r²SCAN+SOC predicts that a cesium-for-barium substitution (Cs_{Ba}) in Ba2Mg3Ag [R-3m] (substitution level 1/8) has a density of states within about 0.4 eV of the Fermi level of 0.785 states/eV per atom.
DFT-PBEsol gives SrZnInGa2 [C2] a density of states within about 0.4 eV of the Fermi level of 0.304 states/eV per atom.
HISS predicts that a neutral lanthanum-site vacancy (V_{La}) in La4Sn3 [I-43d] (28-site supercell) has a density of states within about 0.4 eV of the Fermi level of 0.493 states/eV per atom.
DFT-HSE06 predicts that a neutral Sr interstitial in Sr3MgAg8 [Cm] (36-atom cell) (remark: doubtful: a label or description may not fit the structure that was computed) has a density of states within about 0.4 eV of the Fermi level of 0.418 states/eV per atom.
GFN1-xTB (tight binding) predicts that TaMo4Se10 [P1] has a density of states within about 0.4 eV of the Fermi level of 0.619 states/eV per atom.
r²SCAN+SOC gives a germanium-for-gallium substitution (Ge_{Ga}) in Ca3Ir2Ga [R-3c] (substitution level 1/4) a density of states within about 0.4 eV of the Fermi level of 0.512 states/eV per atom.
DFT-PBEsol gives a silver-for-nickel substitution (Ag_{Ni}) in CoNi2CuAl4 [R-3m] (substitution level 1/8) a density of states within about 0.4 eV of the Fermi level of 0.387 states/eV per atom.
WC gives Ru7Rh2Pt5 [P3m1] a density of states within about 0.4 eV of the Fermi level of 1.205 states/eV per atom.
BEEF-vdW predicts that NiV2Se4 [P-1] (remark: doubtful: the average over energy may be far from the value at the Fermi level itself, and can even change the other way) has a density of states within about 0.4 eV of the Fermi level of 0.790 states/eV per atom.
vdW-DF2 predicts that an aluminum-for-silicon substitution (Al_{Si}) (site 5 of 5) in W3Si5C8 [Cm] (substitution level 1/10) has a density of states within about 0.4 eV of the Fermi level of 0.204 states/eV per atom.
DFT (LDA) predicts that Pd3PtSe8 [R-3] has a density of states within about 0.4 eV of the Fermi level of 0.564 states/eV per atom.
TM gives HfTa3C4 [Cmmm] a density of states within about 0.4 eV of the Fermi level of 0.287 states/eV per atom.
AM05 gives neutral oxygen at an interstitial site (O_{i}) in ZnAl [P4/nmm] (32-site supercell) (remark: doubtful) a density of states within about 0.4 eV of the Fermi level of 0.327 states/eV per atom.
vdW-DF-cx gives a zinc-for-platinum substitution (Zn_{Pt}) (next to 4 Fe and 8 Pd) in Fe3Pt2Pd3 [P-4m2] (Zn doping level: 12.5%) a density of states within about 0.4 eV of the Fermi level of 0.883 states/eV per atom, a spin polarisation near the Fermi level of -50.20 %, a net spin moment of the cell of 41.51 μB and a largest spin moment on one atom of 2.973 μB.
DFT-HSE06 gives a zinc-for-nickel substitution (Zn_{Ni}) in Mg2Ni3As [R-3m] (substitution level 1/12) a density of states within about 0.4 eV of the Fermi level of 0.366 states/eV per atom.
optB88-vdW predicts that an indium-for-antimony substitution (In_{Sb}) in Hf6IrSb2 [P31m] (substitution level 1/6) has a density of states within about 0.4 eV of the Fermi level of 0.727 states/eV per atom.
DFT-r2SCAN predicts that substitutional lutetium (Lu_{Nb}) in bcc columbium (substitution level 1/32) has a density of states within about 0.4 eV of the Fermi level of 1.385 states/eV per atom.
r²SCAN+rVV10 predicts that a cobalt-for-zinc substitution (Co_{Zn}) in MgZnSn [Cmc2_1] (substitution level 1/8) has a density of states within about 0.4 eV of the Fermi level of 0.276 states/eV per atom.
DFT-PBEsol predicts that a ruthenium-for-iron substitution (Ru_{Fe}) (site 5 of 5) in Fe5Co7 [P3m1] (Ru doping level: 6.67%) (remark: doubtful) has a density of states within about 0.4 eV of the Fermi level of 1.361 states/eV per atom, a spin polarisation near the Fermi level of -9.03 %, a net spin moment of the cell of 39.33 μB and a largest spin moment on one atom of 2.165 μB.
HSE12s predicts that a neutral Cl vacancy (5-fold site) in CsAgCl3 [I4/mmm] (40-atom cell) has a density of states within about 0.4 eV of the Fermi level of 0.203 states/eV per atom.
mBEEF gives Sr2Pt4AlSi3 [P-4m2] a density of states within about 0.4 eV of the Fermi level of 0.504 states/eV per atom.
HSE03 gives a neutral cobalt-site vacancy (V_{Co}) in Fe3Co2Ni7 [Amm2] (24-site supercell) a density of states within about 0.4 eV of the Fermi level of 0.286 states/eV per atom, a spin polarisation near the Fermi level of -27.73 %, a net spin moment of the cell of 35.26 μB and a largest spin moment on one atom of 3.405 μB.
HISS gives a neutral magnesium-on-zinc antisite defect (Mg_{Zn}) in Mg6ZnGa [C2/m] (32-site supercell) a density of states within about 0.4 eV of the Fermi level of 0.323 states/eV per atom.
DFT-HSE06 predicts that Ca4Ru2CoIrSn8 [Cm] has a density of states within about 0.4 eV of the Fermi level of 0.384 states/eV per atom.
DFT-PBEsol gives La2MnRh4Ge3 [P-4m2] (remark: not the ground state) a density of states within about 0.4 eV of the Fermi level of 0.644 states/eV per atom, a spin polarisation near the Fermi level of -7.76 % and a largest spin moment on one atom of 3.432 μB.
DFT-PBEsol gives a neutral gallium-on-silicon antisite defect (Ga_{Si}) (site 2 of 3) in Sr2Pt3GaSi4 [P-4m2] (30-site supercell) a density of states within about 0.4 eV of the Fermi level of 0.385 states/eV per atom.
rev-vdW-DF2 predicts that HfTi4NbN6 [P3m1] has a density of states within about 0.4 eV of the Fermi level of 0.424 states/eV per atom.
DFT-HSE06 predicts that a neutral Mg-on-In antisite in Mg3In [P63/mmc] (24-atom cell) has a density of states within about 0.4 eV of the Fermi level of 0.375 states/eV per atom.
DFT-HSE06 predicts that a silver-for-nickel substitution (Ag_{Ni}) (site 1 of 4) in Fe6PtPdNi4 [P4mm] (Ag doping level: 25%) has a density of states within about 0.4 eV of the Fermi level of 0.435 states/eV per atom, a spin polarisation near the Fermi level of -49.48 %, a net spin moment of the cell of 22.67 μB and a largest spin moment on one atom of 3.445 μB.
DFT-PBEsol gives the (001) surface of TaRh [Pmma] (9.6 Å film) a density of states within about 0.4 eV of the Fermi level of 0.953 states/eV per atom.
DFT-PBEsol predicts that a neutral Si-on-Mo antisite in MoSi2C3 [P63mc] (48-atom cell) has a density of states within about 0.4 eV of the Fermi level of 0.314 states/eV per atom.
r²SCAN-L gives B27-titanium monoboride a density of states within about 0.4 eV of the Fermi level of 0.526 states/eV per atom.